First-principles data

compound, symmetry, case, functional, remark, result, experiment
tetradymite-type Sb₂SeTe₂, No. 166, "2D form, 2-layer stack", rSCAN, -, electron affinity 4.3 eV, -
Cu₂HfP₂, No. 164, "neutral copper self-interstitial (Cuᵢ), 30-atom supercell", WC, -, density of states within about 0.4 eV of the Fermi level 0.189 states/eV per atom, -
Ca3NAs, Pnma, "(001) surface, 6.7 Å film", DFT (PBEsol), -, mean distance to the nearest neighbour 2.409 Å; distance between the film's outermost nuclei 5.583 Å; shortest distance between two atoms 2.191 Å, -
Ba6N2AsP, Fm-3m, -, DFT (PBEsol), -, volume 30 Å³/atom, -
Cd₂Zn₈TeS₅Se₄, No. 6, -, DFT (PBEsol), -, calculated band gap 0.9 eV, -
SnPtS₄, No. 10, -, PET-MAD-S 1.6+D3(BJ) (machine-learned potential), -, lowest optical phonon at the zone centre (negative if imaginary) 102.1 cm⁻¹, -
BaTl₂, No. 194, "(112̄0) surface plane, film thickness 7.9 Å", DFT (PBEsol), -, mean distance to the nearest neighbour 3.306 Å; distance between the film's outermost nuclei 5.521 Å; shortest distance between two atoms 3.142 Å, -
B2 cobalt monoaluminide, -, "(110) surface plane, film thickness 22.2 Å", DFT (PBE), -, mean distance to the nearest neighbour 2.449 Å; distance between the film's outermost nuclei 20.38 Å; shortest distance between two atoms 2.396 Å, -
K₄Br₃Cl, No. 229, "sulfur-on-bromine substitution (SBr), 1/12 substitution", optB88-vdW, doubtful: it includes the strain energy of another functional's geometry, substitution energy 3.0 eV, -
SrRuBi₂, No. 12, "neutral vacancy on the ruthenium sublattice (VRu), 32-atom supercell", AM05, doubtful, density of states within about 0.4 eV of the Fermi level 0.494 states/eV per atom, -
Mg2Zn2Cd2SSe5, P3m1, -, r2SCAN+rVV10, -, volume 25 Å³/atom, -
GeSi₄, No. 166, -, DFT (PBEsol), -, lattice constant a 3.875 Å; lattice constant c 47.34 Å, -
Ba₂CaPbO, No. 123, -, SCAN, -, density of states within about 0.4 eV of the Fermi level 0.202 states/eV per atom, -
beta-trisilicon tetranitride, -, "(0001) surface plane, film thickness 5.8 Å", DFT (PBE), doubtful: it includes the strain energy of another functional's geometry, surface energy 2.6 J/m2, "Si3N4 (phase not stated): mean surface energy = 1.8 J/m² (powder, clean, not oxidised)"
Zn₂SeTe, No. 6, -, DFT (PBEsol), -, calculated widest gap near the Fermi level 0.933 eV; calculated gap between filled and empty levels 0.933 eV, "ZnSe0.5Te0.5 (alloy, F-43m): band gap = 2.3 eV"
MgZr2O5, Cmcm, "(001) surface, 5.2 Å film", DFT (PBEsol), -, surface energy 1.7 J/m2, -
Ti₂NbRu₄Al, No. 166, -, DFT (PBE), -, density of states within about 0.4 eV of the Fermi level 0.240 states/eV per atom, -
Sn₃S₅Se, No. 8, "2D form, 1L", PET-MAD-S 1.6+D3(BJ) (machine-learned potential), -, cleavage energy 0.3 J/m2, -
Hf₄ZrN₅, No. 71, -, MACE-MPA-0 (machine-learned potential), -, volume 12 Å³/atom, -
Pb₅S₃SeTe, No. 160, "(112̄0) surface plane, film thickness 8.6 Å", PW91, -, ionization energy 4.6 eV, -
Pt₂Ni₃Cu, No. 10, "(001) surface plane, film thickness 6.2 Å", DFT (PBEsol), -, work function 5.4 eV, -
Al₄AsP₃, No. 215, -, rev-vdW-DF2, -, volume 21 Å³/atom, -
Pb₃CdSn₂Te₃Se₃, No. 38, -, DFT (PBEsol), -, mean distance from Se to its 6 nearest neighbours 3.057 Å, -
germanium(IV) oxide, No. 96, "neutral vacancy on the germanium sublattice (VGe), 24-atom supercell", rev-vdW-DF2, -, net spin moment of the cell 4 μB; largest spin moment on one atom 0.793 μB, -